Simulation summary

* ordered Hf$_{3}$Te$_{1.5}$Se$_{0.5}$ (Amm2): optB88-vdW (remark: doubtful: it includes the strain energy of another functional's geometry) E$_{f}$ -0.71 eV per atom